adsorbed Ru monomer on compressively strained Cu(111) (1.5%, biaxial) by transition-state theory on RPBE with r2SCAN+rVV10's prefactor (remark: not checked against measurements; only a scale, as the barrier is under 3 kT) -> hop frequency per pathway in the easiest direction at 25 °C 8e+11 s⁻¹, hop frequency per pathway in the easiest direction at 100 °C 9.4e+11 s⁻¹, hop frequency per pathway in the easiest direction at 250 °C 1.1e+12 s⁻¹, hop frequency per pathway in the easiest direction at 400 °C 1.3e+12 s⁻¹